Simulation summary

r²SCAN+rVV10 predicts that amorphous Si24.9Al8.8Ba4.6O50N11.7 (remark: a learned potential made the glass) has a specific heat capacity in the harmonic approximation at 100 K of 0.220 kJ/(kg K), a specific heat capacity in the harmonic approximation at 150 K of 0.343 kJ/(kg K), a specific heat capacity in the harmonic approximation at 200 K of 0.448 kJ/(kg K), a specific heat capacity in the harmonic approximation at 250 K of 0.536 kJ/(kg K), a specific heat capacity in the harmonic approximation at 300 K of 0.609 kJ/(kg K) and a specific heat capacity in the harmonic approximation at 400 K of 0.719 kJ/(kg K).
r²SCAN+rVV10 gives amorphous GeSe2 (remark: a learned potential made the glass) a specific heat capacity in the harmonic approximation at 100 K of 0.215 kJ/(kg K), a specific heat capacity in the harmonic approximation at 150 K of 0.261 kJ/(kg K), a specific heat capacity in the harmonic approximation at 200 K of 0.285 kJ/(kg K), a specific heat capacity in the harmonic approximation at 250 K of 0.298 kJ/(kg K), a specific heat capacity in the harmonic approximation at 300 K of 0.305 kJ/(kg K) and a specific heat capacity in the harmonic approximation at 400 K of 0.313 kJ/(kg K).
r²SCAN+rVV10 predicts that amorphous La/Al-doped HfO2 (14 cation % La and 10 cation % Al) (remark: a learned potential made the glass) has a specific heat capacity in the harmonic approximation at 100 K of 0.124 kJ/(kg K), a specific heat capacity in the harmonic approximation at 150 K of 0.183 kJ/(kg K), a specific heat capacity in the harmonic approximation at 200 K of 0.230 kJ/(kg K), a specific heat capacity in the harmonic approximation at 250 K of 0.265 kJ/(kg K), a specific heat capacity in the harmonic approximation at 300 K of 0.290 kJ/(kg K) and a specific heat capacity in the harmonic approximation at 400 K of 0.323 kJ/(kg K).
r²SCAN+rVV10 gives amorphous Si-B-O (cation ratio Si:B = 53:47) (remark: a learned potential made the glass; the cells have voids) a specific heat capacity in the harmonic approximation at 100 K of 0.297 kJ/(kg K), a specific heat capacity in the harmonic approximation at 150 K of 0.445 kJ/(kg K), a specific heat capacity in the harmonic approximation at 200 K of 0.575 kJ/(kg K), a specific heat capacity in the harmonic approximation at 250 K of 0.689 kJ/(kg K), a specific heat capacity in the harmonic approximation at 300 K of 0.788 kJ/(kg K) and a specific heat capacity in the harmonic approximation at 400 K of 0.947 kJ/(kg K).
r²SCAN+rVV10 predicts that amorphous Hf33.9Mg6.5O30.4N29.2 (remark: a learned potential made the glass) has a specific heat capacity in the harmonic approximation at 100 K of 0.114 kJ/(kg K), a specific heat capacity in the harmonic approximation at 150 K of 0.167 kJ/(kg K), a specific heat capacity in the harmonic approximation at 200 K of 0.209 kJ/(kg K), a specific heat capacity in the harmonic approximation at 250 K of 0.241 kJ/(kg K), a specific heat capacity in the harmonic approximation at 300 K of 0.265 kJ/(kg K) and a specific heat capacity in the harmonic approximation at 400 K of 0.296 kJ/(kg K).
r²SCAN+rVV10 predicts that amorphous indium-selenium (17 at.% In and 83 at.% Se) (remark: a learned potential made the glass) has a specific heat capacity in the harmonic approximation at 100 K of 0.217 kJ/(kg K), a specific heat capacity in the harmonic approximation at 150 K of 0.252 kJ/(kg K), a specific heat capacity in the harmonic approximation at 200 K of 0.268 kJ/(kg K), a specific heat capacity in the harmonic approximation at 250 K of 0.277 kJ/(kg K), a specific heat capacity in the harmonic approximation at 300 K of 0.281 kJ/(kg K) and a specific heat capacity in the harmonic approximation at 400 K of 0.286 kJ/(kg K).
r²SCAN predicts that amorphous iron-boron (85 at.% Fe and 15 at.% B) (remark: a learned potential made the glass) has a specific heat capacity in the harmonic approximation at 500 K of 0.484 kJ/(kg K) and a specific heat capacity in the harmonic approximation at 600 K of 0.492 kJ/(kg K).
r²SCAN+rVV10 gives amorphous Al79La16Ti5 oxide (remark: a learned potential made the glass) a specific heat capacity in the harmonic approximation at 100 K of 0.201 kJ/(kg K), a specific heat capacity in the harmonic approximation at 150 K of 0.332 kJ/(kg K), a specific heat capacity in the harmonic approximation at 200 K of 0.446 kJ/(kg K), a specific heat capacity in the harmonic approximation at 250 K of 0.537 kJ/(kg K), a specific heat capacity in the harmonic approximation at 300 K of 0.609 kJ/(kg K) and a specific heat capacity in the harmonic approximation at 400 K of 0.705 kJ/(kg K).
r²SCAN+rVV10 gives amorphous antimony-selenium (5 at.% Sb and 95 at.% Se) (remark: a learned potential made the glass) a specific heat capacity in the harmonic approximation at 500 K of 0.303 kJ/(kg K) and a specific heat capacity in the harmonic approximation at 600 K of 0.304 kJ/(kg K).
r²SCAN+rVV10 predicts that amorphous C:H (30 at.% H, density 2.146 g/cm³) (remark: a learned potential made the glass) has a specific heat capacity in the harmonic approximation at 500 K of 1.50 kJ/(kg K) and a specific heat capacity in the harmonic approximation at 600 K of 1.73 kJ/(kg K).
r²SCAN+rVV10 gives amorphous SiB3C16 (density 2.049 g/cm³) (remark: a learned potential made the glass) a specific heat capacity in the harmonic approximation at 100 K of 0.171 kJ/(kg K), a specific heat capacity in the harmonic approximation at 150 K of 0.337 kJ/(kg K), a specific heat capacity in the harmonic approximation at 200 K of 0.512 kJ/(kg K), a specific heat capacity in the harmonic approximation at 250 K of 0.681 kJ/(kg K), a specific heat capacity in the harmonic approximation at 300 K of 0.837 kJ/(kg K) and a specific heat capacity in the harmonic approximation at 400 K of 1.10 kJ/(kg K).
r²SCAN+rVV10 predicts that amorphous Al-Zr-O (cation ratio Al:Zr = 63:37) (remark: a learned potential made the glass) has a specific heat capacity in the harmonic approximation at 100 K of 0.191 kJ/(kg K), a specific heat capacity in the harmonic approximation at 150 K of 0.323 kJ/(kg K), a specific heat capacity in the harmonic approximation at 200 K of 0.436 kJ/(kg K), a specific heat capacity in the harmonic approximation at 250 K of 0.526 kJ/(kg K), a specific heat capacity in the harmonic approximation at 300 K of 0.594 kJ/(kg K) and a specific heat capacity in the harmonic approximation at 400 K of 0.685 kJ/(kg K).
r²SCAN+rVV10 gives an amorphous solid of 49.3% PbO, 50.7% SiO2 by moles (remark: a learned potential made the glass) a specific heat capacity in the harmonic approximation at 100 K of 0.160 kJ/(kg K), a specific heat capacity in the harmonic approximation at 150 K of 0.213 kJ/(kg K), a specific heat capacity in the harmonic approximation at 200 K of 0.255 kJ/(kg K), a specific heat capacity in the harmonic approximation at 250 K of 0.288 kJ/(kg K), a specific heat capacity in the harmonic approximation at 300 K of 0.314 kJ/(kg K) and a specific heat capacity in the harmonic approximation at 400 K of 0.353 kJ/(kg K).
r²SCAN+rVV10 predicts that amorphous boron-nitrogen (69 at.% B and 31 at.% N, density 2.935 g/cm³) (remark: a learned potential made the glass) has a specific heat capacity in the harmonic approximation at 500 K of 1.45 kJ/(kg K) and a specific heat capacity in the harmonic approximation at 600 K of 1.61 kJ/(kg K).
r²SCAN+rVV10 gives amorphous Hf40Ba34La26 oxide (remark: a learned potential made the glass) a specific heat capacity in the harmonic approximation at 500 K of 0.327 kJ/(kg K) and a specific heat capacity in the harmonic approximation at 600 K of 0.334 kJ/(kg K).
r²SCAN+rVV10 gives amorphous Ga26S74 (remark: a learned potential made the glass) a specific heat capacity in the harmonic approximation at 500 K of 0.569 kJ/(kg K) and a specific heat capacity in the harmonic approximation at 600 K of 0.577 kJ/(kg K).
r²SCAN+rVV10 gives amorphous Bi39Ta37Zr24 oxide (remark: a learned potential made the glass) a specific heat capacity in the harmonic approximation at 100 K of 0.135 kJ/(kg K), a specific heat capacity in the harmonic approximation at 150 K of 0.191 kJ/(kg K), a specific heat capacity in the harmonic approximation at 200 K of 0.233 kJ/(kg K), a specific heat capacity in the harmonic approximation at 250 K of 0.264 kJ/(kg K), a specific heat capacity in the harmonic approximation at 300 K of 0.287 kJ/(kg K) and a specific heat capacity in the harmonic approximation at 400 K of 0.316 kJ/(kg K).
r²SCAN+rVV10 gives amorphous Si0.392C0.486N0.122:H (26 at.% H, density 1.934 g/cm³) (remark: a learned potential made the glass) a specific heat capacity in the harmonic approximation at 100 K of 0.213 kJ/(kg K), a specific heat capacity in the harmonic approximation at 150 K of 0.391 kJ/(kg K), a specific heat capacity in the harmonic approximation at 200 K of 0.564 kJ/(kg K), a specific heat capacity in the harmonic approximation at 250 K of 0.723 kJ/(kg K), a specific heat capacity in the harmonic approximation at 300 K of 0.861 kJ/(kg K) and a specific heat capacity in the harmonic approximation at 400 K of 1.07 kJ/(kg K).
r²SCAN+rVV10 predicts that amorphous Hf60La40 oxide (remark: a learned potential made the glass) has a specific heat capacity in the harmonic approximation at 500 K of 0.333 kJ/(kg K) and a specific heat capacity in the harmonic approximation at 600 K of 0.342 kJ/(kg K).
r²SCAN+rVV10 predicts that amorphous Al71Na29 oxide (remark: a learned potential made the glass) has a specific heat capacity in the harmonic approximation at 100 K of 0.305 kJ/(kg K), a specific heat capacity in the harmonic approximation at 150 K of 0.482 kJ/(kg K), a specific heat capacity in the harmonic approximation at 200 K of 0.628 kJ/(kg K), a specific heat capacity in the harmonic approximation at 250 K of 0.744 kJ/(kg K), a specific heat capacity in the harmonic approximation at 300 K of 0.835 kJ/(kg K) and a specific heat capacity in the harmonic approximation at 400 K of 0.961 kJ/(kg K).
r²SCAN+rVV10 gives amorphous La-Mg-Hf-O (cation ratio La:Mg:Hf = 67:23:10) (remark: a learned potential made the glass) a specific heat capacity in the harmonic approximation at 100 K of 0.173 kJ/(kg K), a specific heat capacity in the harmonic approximation at 150 K of 0.249 kJ/(kg K), a specific heat capacity in the harmonic approximation at 200 K of 0.302 kJ/(kg K), a specific heat capacity in the harmonic approximation at 250 K of 0.337 kJ/(kg K), a specific heat capacity in the harmonic approximation at 300 K of 0.361 kJ/(kg K) and a specific heat capacity in the harmonic approximation at 400 K of 0.390 kJ/(kg K).
r²SCAN+rVV10 predicts that amorphous Si-La-B-O (cation ratio Si:La:B = 51:34:15) (remark: a learned potential made the glass) has a specific heat capacity in the harmonic approximation at 100 K of 0.210 kJ/(kg K), a specific heat capacity in the harmonic approximation at 150 K of 0.306 kJ/(kg K), a specific heat capacity in the harmonic approximation at 200 K of 0.381 kJ/(kg K), a specific heat capacity in the harmonic approximation at 250 K of 0.442 kJ/(kg K), a specific heat capacity in the harmonic approximation at 300 K of 0.492 kJ/(kg K) and a specific heat capacity in the harmonic approximation at 400 K of 0.566 kJ/(kg K).
r²SCAN+rVV10 predicts that amorphous Si26.4Al9.3O59.1N5.1 (remark: a learned potential made the glass) has a specific heat capacity in the harmonic approximation at 100 K of 0.254 kJ/(kg K), a specific heat capacity in the harmonic approximation at 150 K of 0.410 kJ/(kg K), a specific heat capacity in the harmonic approximation at 200 K of 0.542 kJ/(kg K), a specific heat capacity in the harmonic approximation at 250 K of 0.652 kJ/(kg K), a specific heat capacity in the harmonic approximation at 300 K of 0.745 kJ/(kg K) and a specific heat capacity in the harmonic approximation at 400 K of 0.885 kJ/(kg K).
r²SCAN+rVV10 gives amorphous Si33.8Al7.4O18.8N40 (remark: a learned potential made the glass) a specific heat capacity in the harmonic approximation at 500 K of 0.966 kJ/(kg K) and a specific heat capacity in the harmonic approximation at 600 K of 1.03 kJ/(kg K).
r²SCAN+rVV10 gives amorphous germanium-antimony-tellurium (45 at.% Ge, 25 at.% Sb and 30 at.% Te) (remark: a learned potential made the glass) a specific heat capacity in the harmonic approximation at 500 K of 0.243 kJ/(kg K) and a specific heat capacity in the harmonic approximation at 600 K of 0.244 kJ/(kg K).
r²SCAN predicts that amorphous Pd40Cu20Ni20P20 (remark: a learned potential made the glass) has a specific heat capacity in the harmonic approximation at 100 K of 0.209 kJ/(kg K), a specific heat capacity in the harmonic approximation at 150 K of 0.263 kJ/(kg K), a specific heat capacity in the harmonic approximation at 200 K of 0.291 kJ/(kg K), a specific heat capacity in the harmonic approximation at 250 K of 0.306 kJ/(kg K), a specific heat capacity in the harmonic approximation at 300 K of 0.316 kJ/(kg K) and a specific heat capacity in the harmonic approximation at 400 K of 0.326 kJ/(kg K).
r²SCAN+rVV10 gives amorphous C:H (9 at.% H, density 3.464 g/cm³) (remark: a learned potential made the glass; the glass is under strong stress) a specific heat capacity in the harmonic approximation at 100 K of 0.0329 kJ/(kg K), a specific heat capacity in the harmonic approximation at 150 K of 0.111 kJ/(kg K), a specific heat capacity in the harmonic approximation at 200 K of 0.234 kJ/(kg K), a specific heat capacity in the harmonic approximation at 250 K of 0.386 kJ/(kg K), a specific heat capacity in the harmonic approximation at 300 K of 0.553 kJ/(kg K) and a specific heat capacity in the harmonic approximation at 400 K of 0.880 kJ/(kg K).
r²SCAN+rVV10 gives amorphous ITZO (In:Sn:Zn = 72:22:6) (remark: a learned potential made the glass) a specific heat capacity in the harmonic approximation at 500 K of 0.424 kJ/(kg K) and a specific heat capacity in the harmonic approximation at 600 K of 0.436 kJ/(kg K).
r²SCAN+rVV10 predicts that amorphous Ca16.6O55.7Al18Ba3Y1.5B3.2Mg2 (remark: a learned potential made the glass) has a specific heat capacity in the harmonic approximation at 500 K of 0.803 kJ/(kg K) and a specific heat capacity in the harmonic approximation at 600 K of 0.836 kJ/(kg K).
r²SCAN+rVV10 gives amorphous Si55Y36Ca9 oxide (remark: a learned potential made the glass) a specific heat capacity in the harmonic approximation at 100 K of 0.232 kJ/(kg K), a specific heat capacity in the harmonic approximation at 150 K of 0.353 kJ/(kg K), a specific heat capacity in the harmonic approximation at 200 K of 0.448 kJ/(kg K), a specific heat capacity in the harmonic approximation at 250 K of 0.523 kJ/(kg K), a specific heat capacity in the harmonic approximation at 300 K of 0.583 kJ/(kg K) and a specific heat capacity in the harmonic approximation at 400 K of 0.668 kJ/(kg K).
r²SCAN+rVV10 gives amorphous Si89Ca11 oxynitride with 59% N (remark: a learned potential made the glass) a specific heat capacity in the harmonic approximation at 100 K of 0.205 kJ/(kg K), a specific heat capacity in the harmonic approximation at 150 K of 0.355 kJ/(kg K), a specific heat capacity in the harmonic approximation at 200 K of 0.489 kJ/(kg K), a specific heat capacity in the harmonic approximation at 250 K of 0.604 kJ/(kg K), a specific heat capacity in the harmonic approximation at 300 K of 0.701 kJ/(kg K) and a specific heat capacity in the harmonic approximation at 400 K of 0.846 kJ/(kg K).
r²SCAN+rVV10 predicts that amorphous Hf-Sr-Ti-O (cation ratio Hf:Sr:Ti = 60:33:7) (remark: a learned potential made the glass) has a specific heat capacity in the harmonic approximation at 100 K of 0.146 kJ/(kg K), a specific heat capacity in the harmonic approximation at 150 K of 0.209 kJ/(kg K), a specific heat capacity in the harmonic approximation at 200 K of 0.256 kJ/(kg K), a specific heat capacity in the harmonic approximation at 250 K of 0.290 kJ/(kg K), a specific heat capacity in the harmonic approximation at 300 K of 0.315 kJ/(kg K) and a specific heat capacity in the harmonic approximation at 400 K of 0.346 kJ/(kg K).